Calculated properties

crystal, space group, system, method, remark, electron affinity [eV]
gallium(II) oxide(100), "Immm, orthorhombic", 9.8 Å slab, DFT-r2SCAN, -, 3.63
RbLiCl₂(100), "P4/nmm, tetragonal", 9.4 Å slab, DFT-PBEsol, -, 1.51
WMoVSe6, Cm, "sheet, 2 layers", HSE06+D3(BJ), doubtful, 5.04
CsOsNO₃(010), "Pnma, orthorhombic", 3.6 Å slab, HISS+SOC, -, 3.16
SbSeCl, P63mc, "sheet, 1 layer", GAM, doubtful, 5.17
SnGeO4, I41md, "(100) surface, 9.8 Å film", DFT-PBEsol, doubtful: the cell isn't fully relaxed, 6.39
germanium monophosphide, -, 2D sheet, r2SCAN+D3(BJ)-ATM, -, 4.30
Ge₂STe(112̄0), "R3m, rhombohedral", 6.0 Å slab, DFT-HSE06, -, 4.07
CrAsSe(001), "P2₁3, cubic", 12.1 Å slab, DFT-r2SCAN, -, 4.77
In₃Ga₂P₂Sb₃(112̄0), "R3m, rhombohedral", 6.5 Å slab, HISS+SOC, -, 4.43
AgZnGaSe₃(010), "Cm, monoclinic", 10.0 Å slab, optB86b-vdW, -, 4.42
Mo₂SeS₃, "Pm, monoclinic", "2D sheet, 3-layer stack", rev-vdW-DF2, doubtful, 5.11
SrYCuS₃(010), "P2₁/m, monoclinic", 3.9 Å slab, r2SCAN+D3(BJ), -, 2.67
Al₃B₂As₅(100), "I4̄m2, tetragonal", 7.4 Å slab, DFT-PBEsol, -, 4.61
BeAg₂I₄(101), "I4̄2m, tetragonal", 11.2 Å slab, HISS, -, 2.79
Ba₃Lu₂O₆(101), "I4/mmm, tetragonal", 8.4 Å slab, HISS+SOC, -, 1.05
BiIn₂SbTe₆, -, 2D sheet, HSE03, doubtful, 4.65
Pb₂STe, -, 2D sheet, DFT-r2SCAN, doubtful, 2.93
CdSn4Se5, I4/m, "(100) surface, 9.3 Å film", DFT-PBEsol, -, 3.86
Ga₂NP(010), "Cm, monoclinic", 8.8 Å slab, r2SCAN+rVV10, -, 4.24
HgI2, -, "Cd substituting for Hg in a sheet, 1 in 8", DFT-PBEsol, -, 4.34
Tl5Br4I, C2/m, "(100) surface, 6.8 Å film", DFT-HSE06, -, 2.89
CaGe₂As₂, "R3̄m, rhombohedral", "2D sheet, number of layers: 1", rVV10, -, 3.71
CsVCl₆(110), "F4̄3m, cubic", 7.1 Å slab, BEEF-vdW, -, 6.36